Q: What does DD-PBE0 on HSE06 geometries give for interstitial F next to interstitial H in bixbyite In2O3 (Ia-3) (charge +1, spin 1/2, about C1 symmetry, nucleus: In with 6 O at 2.08 to 2.27 Å, 2.27 Å from the atom with the most spin) (remark: the defect's images may have set the spin's place)?
A: The indium-115 quadrupole coupling constant eQV_zz/h is 246 MHz and the atomic spin population (Voronoi partitioning) is -0.009 electrons.

Task: estimate the HSE06 result for a lithium substitutional on zinc in ZnGaInO4 (P2/m) (Ga and Zn ordered in rows, charge 0, spin 1/2, about C1 symmetry, nucleus: In with 6 O at 2.14 to 2.26 Å, 3.11 Å from the atom with the most spin).
Answer: indium-115 quadrupole coupling constant eQV_zz/h 209 MHz, EFG asymmetry (Vxx − Vyy)/Vzz 0.58, atomic spin population (Voronoi partitioning) -0.003 electrons, Ns↑ − Ns↓ in the atom's PAW sphere -0.001 electrons and atomic p spin population ρp (PAW sphere) -0.002 electrons